DFT results

RPBE//r2SCAN+rVV10 gives the etch step *W + *OH + HF(g) → *W-F + H2O(g) (HF turning OH into H2O; once the site has reacted with 1 HF) on bare monoclinic WO3(001) (1.08 nm² cell) (remark: not checked against measurements; the barrier may be largely the molecule's release from another site) an activation barrier relative to the adsorbed state of 0.09 eV, a transition-state energy relative to the separated reactants of -0.06 eV and a backward barrier from the adsorbed product state of 0.04 eV.
DD-PBE0 on HSE06 geometries gives Au in an interstitial position (Au_i) in wurtzite GaN (charge 0, spin 1/2, about C1 symmetry, nucleus: Ga with 4 N at 1.93 to 1.96 Å, 3.46 Å from the atom with the most spin) (remark: the isotropic part lacks core polarization) an isotropic hyperfine parameter a(⁶⁹Ga) of 97.4 MHz and an axial hyperfine coupling constant b of ⁶⁹Ga (with A∥ = a + 2b) of 4.41 MHz.
PBEsol ΔSCF on r2SCAN geometries gives As on Si's site next to F on C's site in 4H-SiC (space group P63mc) (4H polytype, charge 0, on the Si site with 4 C at 1.89 to 1.90 Å and the C site with 4 Si at 1.89 Å, atom: F with 2 Si at 1.63 to 1.91 Å, part of the defect) (remark: such values missed their lab check, which had only other elements) a F 1s XPS chemical shift vs. F on the C site (q = +1) of -1.03 eV.
PBEsol on r2SCAN geometries predicts that vacancy-assisted Bi migration in Nb (space group Im-3m, No. 229) (substitutional on the Nb site, paired with V_Nb) (remark: not checked against measurements) has a 3D migration barrier of 0.92 eV, a highest transition-state energy among the impurity hops, referenced to the ground-state impurity–vacancy complex of 0.49 eV and an Eb(solute–vacancy), with Eb > 0 for attraction of 0.56 eV.
r2SCAN+rVV10 gives α-quartz SiO2(10-10) with 7.6 vicinal silanols per nm², after adsorbing 6.1 HF per nm² (1.31 nm² supercell) a mean q_Bader(O) before modification, lifted surface O bonded to 1 added H atoms of -1.48 e and a final mean Bader charge on lifted surface O with 1 bonds to added H of -1.22 e.
rev-vdW-DF2 predicts that the elementary step CHCHCCHC* → CHCHCCC* + H* on the Al/Cu-terminated η2-CuAl(001) surface, with cell axes ordered b < c < a (remark: this method missed its lab check) has a transition-state energy relative to the adsorbed reactant of 1.54 eV.
HSE06 predicts that substitutional C on the Al site (C_Al) in sapphire (Al2O3) (spin state with total moment 2 μB for defect charge +3 and 1 μB for defect charge +2) (remark: such energies were too low in their lab check) has a photon energy of vertical emission on electron capture at charge +3, if radiative of 6.57 eV and a vertical excitation energy from the VBM to the defect level, initial charge state +3 of 1.55 eV.
r2SCAN gives Rh on Cu's site in Cu2O (space group Pn-3m) (remark: the spin is unsure) an unpaired electron number in the q = +1 state of 1, an unpaired electron number in the q = -1 state of 1, a m_loc(Rh), q = +1, PAW-sphere projection of 0.59 μB and a m_loc(Rh), q = -1, PAW-sphere projection of 0.31 μB.
PBEsol predicts that Er-doped antipolar orthorhombic Pbca ZrO2 with 6.25% Er on the cation sites and 1.56% charge-compensating O vacancies on the O sites (film constrained in plane to the (001) net of the polar phase, biaxially strained by 0%, own lowest-energy orientation, alloy modeled by one Zr30Er2O63 SQS) (remark: not checked against measurements) has a pseudocubic lattice parameter, shortest axis of 5.047 angstrom, a middle pseudocubic lattice parameter of 5.064 angstrom and a largest pseudocubic lattice parameter of 5.265 angstrom.
rev-vdW-DF2 predicts that the reaction CH2CCHNCH* → CH2CCHN* + CH* on Al/Cu-terminated θ-CuAl2(101) (remark: this method missed its lab check; the surface itself rearranges) has a transition-state energy relative to the adsorbed reactant of 1.23 eV.
r2SCAN molecular dynamics gives the recoil ejection of Cl from the surface of rearranged form of bare β-Ga2O3(010), then modified (O replaced by 2 Cl: 2.9 per nm²) (kick along the outward normal to the Cl atom, which has 1 Cl-Ga bond to the surface and is outermost, 1.37 nm² cell at 0 K, one trajectory after a recoil of 5.041 eV) a local magnetic moment in the atomic spheres of the Cl at 10.12 fs of 0.00 μB, a local magnetic moment in the atomic spheres of the Cl at 22.29 fs of 0.00 μB, a local magnetic moment in the atomic spheres of the Cl at 37.25 fs of 0.00 μB, a local magnetic moment in the atomic spheres of the Cl at 55.08 fs of 0.43 μB, a local magnetic moment in the atomic spheres of the Cl at 82.08 fs of 0.56 μB and a local magnetic moment in the atomic spheres of the Cl at 118.08 fs of 0.62 μB.
r2SCAN+rVV10//rev-vdW-DF2 predicts that the reaction SiHSiH* → 2 SiH* on Rh(100) (remark: not checked against measurements; an adsorbate has partly split) has a surface reaction energy ΔE, each adsorbate in its own cell of -0.03 eV.
r2SCAN + T-matrix and Boltzmann transport predicts that substitutional As on the N site (As_N) in beta-Si3N4 (space group P63/m, No. 176) (As at the 6h N site, relaxed off-centre, charge -2, free-carrier scattering excluded, defect density 1×10²⁰ cm⁻³) (remark: this method missed its lab check on dopants that give free carriers; the defect's scattering is probably a little low; this method makes the pure crystal's conductivity far too high) has an average inverse relaxation time for phonon-defect scattering at 2 THz (force-constant change ΔK only) of 0.83 ns⁻¹, an average inverse relaxation time for phonon-defect scattering at 3 THz (force-constant change ΔK only) of 7.7 ns⁻¹, an average inverse relaxation time for phonon-defect scattering at 4 THz (force-constant change ΔK only) of 20 ns⁻¹, an average inverse relaxation time for phonon-defect scattering at 6 THz (force-constant change ΔK only) of 200 ns⁻¹, an average inverse relaxation time for phonon-defect scattering at 8 THz (force-constant change ΔK only) of 220 ns⁻¹ and an average inverse relaxation time for phonon-defect scattering at 12 THz (force-constant change ΔK only) of 200 ns⁻¹.
r2SCAN predicts that O-site vacancy in 5:1 In:Nb amorphous oxide (cation atomic ratio) (remark: a learned potential made the glass; not checked against measurements; the RPA puts such levels lower in energy; single trapped electrons weren't searched, and may be lower in hybrids; at some sites another trap is over 1 eV lower) has a σ_sites of the +2/0 transition level, both charges at a single site of 0.29 eV.
r2SCAN gives an O atom (bonded to 2 Ga and 2 Zn; 3.12 Å from the defect) at interstitial H (charge -1; as a hydroxyl; nearest metals Ga at 2.4 Å, Ga at 2.6 Å, Zn at 2.7 Å, Ga at 3.0 Å and Ga at 3.2 Å) in non-crystalline Ga-Zn oxide of metal composition Ga:Zn = 5:1 (remark: such values missed their lab check; a learned potential made the glass; metals trap two of the electrons; includes a lasting rearrangement of the glass) an oxygen-17 quadrupolar coupling C_Q of -3.29 MHz and a quadrupole asymmetry parameter η of 0.80.
r2SCAN gives As on O's site in monoclinic ZrO2 (space group P21/c) (on the O site with 3 Zr neighbours at a mean 2.09 Å, net spin 0 μB at charge +1 and 1 μB at charge 0, in a metastable form at charge +1) (remark: it has rearranged away from the named sites; one charge is never the lowest (negative U); this method missed its lab check) a charge-state transition level (+/0) referenced to the VBM of 2.82 eV and a charge-state transition level (+/0) under the CBM of 1.33 eV.